Q: What does HSE06 (relaxed in HSE06) give for one F atom replacing one O atom in a-InGaZnO4 at a reduced density of 4.75 g/cm³ (at an O site originally bonded to Ga at 1.86 Å, Ga at 1.89 Å, In at 2.23 Å) (remark: a learned potential made the glass; not checked against measurements; one site in one model)?
A: The O-vacancy filling reaction energy vs. ½F2 (q_empty = 0, q_filled = +1, E_F at CBM, favorable below zero) is -4.43 eV and the O-vacancy filling reaction energy vs. ½F2 (q_empty = +2, q_filled = +1, E_F at CBM, favorable below zero) is -4.98 eV.